Simulation summary

platinum palladium germanide PtPd3Ge4 [Pm], in the PtNi3Ge4 lattice
functional: GGA-PBE
electronic density of states near the Fermi level (within about 0.2 eV): 0.254 states/eV per atom

hafnium titanium silicide HfTi3Si4 [Pm], under biaxial strain of -3% in the (001) plane
functional: GGA-PBEsol
electronic density of states near the Fermi level (within about 0.2 eV): 0.316 states/eV per atom

Ti-Co-Ni compound Ti4Co5Ni [P4/mmm]
functional: AM05
electronic density of states near the Fermi level (within about 0.2 eV): 1.169 states/eV per atom
degree of spin polarisation around EF: -14.02 %
highest spin magnetic moment among all atomic sites: 0.342 μ_B

Rh-Pd compound RhPd [P4/mmm], -3.6% [110] uniaxial strain, lateral dimensions fixed
functional: DFT-LDA
electronic density of states near the Fermi level (within about 0.2 eV): 1.705 states/eV per atom
average vF: 3.661 10⁵ m/s

Ru-Fe-Ni compound RuFe2Ni [P4/mmm]
functional: GGA-PBEsol
electronic density of states near the Fermi level (within about 0.2 eV): 1.722 states/eV per atom
degree of spin polarisation around EF: -24.24 %
highest spin magnetic moment among all atomic sites: 2.714 μ_B

Ta-Nb-Al compound TaNbAl6 [Cmmm], (010) plane strained biaxially by -2.25%, remaining dimensions unchanged
functional: GGA-PBE
electronic density of states near the Fermi level (within about 0.2 eV): 0.130 states/eV per atom

Al [Im-3m]
functional: r²SCAN
electronic density of states near the Fermi level (within about 0.2 eV): 0.398 states/eV per atom
average vF: 16.47 10⁵ m/s

manganese rhodium nickel germanide MnRhNiGe [F-43m]
functional: GGA-PBE
electronic density of states near the Fermi level (within about 0.2 eV): 0.814 states/eV per atom
average vF: 3.491 10⁵ m/s
degree of spin polarisation around EF: -33.10 %
highest spin magnetic moment among all atomic sites: 3.517 μ_B

molybdenum sulfide Mo4S3 [R-3m]
functional: r2SCAN+rVV10
electronic density of states near the Fermi level (within about 0.2 eV): 0.660 states/eV per atom

AlB2-type NbB2 [P6/mmm], +2% [0001] uniaxial strain, lateral dimensions fixed
functional: GGA-PBEsol
electronic density of states near the Fermi level (within about 0.2 eV): 0.352 states/eV per atom
average vF: 8.129 10⁵ m/s
strain energy Es: 5.224 meV per atom
axial stress under uniaxial loading (tensile positive): 8.949 GPa

LaSbN2I2 [Pmm2], pressurized to 4 GPa
functional: DFT-LDA
electronic density of states near the Fermi level (within about 0.2 eV): 0.271 states/eV per atom

Mg [Fm-3m]
functional: DFT-LDA
electronic density of states near the Fermi level (within about 0.2 eV): 0.476 states/eV per atom
average vF: 11.04 10⁵ m/s
GH: 15.64 GPa
Hill-averaged Young's modulus: 41.44 GPa
single-crystal elastic constant C11: 49.31 GPa
single-crystal elastic constant C12: 34.58 GPa
observed: Mg (A3, P63/mmc): shear modulus = 17.3 GPa (298 K); Mg (hexagonal, P63/mmc): Young's modulus = 45 GPa

Ru-Co-Al compound RuCoAl2 [P4/mmm]
functional: vdW-DF-cx
electronic density of states near the Fermi level (within about 0.2 eV): 0.600 states/eV per atom
average vF: 4.026 10⁵ m/s

Se [Pmma], (100) plane strained biaxially by +2.4%, remaining dimensions unchanged
functional: DFT-LDA
electronic density of states near the Fermi level (within about 0.2 eV): 0.501 states/eV per atom
strain energy Es: 12.22 meV per atom
average of the two in-plane principal stresses (tension taken as positive): 3.690 GPa

Ta-Nb compound Ta5Nb [P2/m], (001) plane strained biaxially by +1.5%, remaining dimensions unchanged
functional: r²SCAN
electronic density of states near the Fermi level (within about 0.2 eV): 1.280 states/eV per atom
strain energy Es: 10.65 meV per atom
average of the two in-plane principal stresses (tension taken as positive): 6.250 GPa

hafnium platinum silicide HfPtSi2 [Pmc2_1], under biaxial strain of -2.4% in the (010) plane
functional: PBE+SOC
electronic density of states near the Fermi level (within about 0.2 eV): 0.482 states/eV per atom

1T-PtSe2
functional: PBE+D3(BJ)
remark: doubtful
electronic density of states near the Fermi level (within about 0.2 eV): 0.234 states/eV per atom
average vF: 4.331 10⁵ m/s

ruthenium nickel germanide RuNi2Ge [Fm-3m]
functional: vdW-DF
electronic density of states near the Fermi level (within about 0.2 eV): 1.430 states/eV per atom
average vF: 1.642 10⁵ m/s

Sc3CoC4 [Immm]
functional: optB88-vdW
electronic density of states near the Fermi level (within about 0.2 eV): 0.374 states/eV per atom

Pb4C3Ge [P-4m2], under biaxial strain of -3% in the (001) plane
functional: r²SCAN
remark: doubtful
electronic density of states near the Fermi level (within about 0.2 eV): 0.247 states/eV per atom

iridium silicide Ir2Si [P6_3/mmc]
functional: GGA-PBEsol
electronic density of states near the Fermi level (within about 0.2 eV): 0.502 states/eV per atom

GePb2C2Sn [P3m1]
functional: GGA-PBEsol
electronic density of states near the Fermi level (within about 0.2 eV): 0.405 states/eV per atom

Hg2STe [P4/mmm]
functional: GGA-PBEsol
electronic density of states near the Fermi level (within about 0.2 eV): 0.505 states/eV per atom
average vF: 6.473 10⁵ m/s

Ti4CN3 [C2/m], +2.25% biaxial strain in the (001) plane, other dimensions held
functional: GGA-PBEsol
electronic density of states near the Fermi level (within about 0.2 eV): 0.377 states/eV per atom
strain energy Es: 19.89 meV per atom
average of the two in-plane principal stresses (tension taken as positive): 14.41 GPa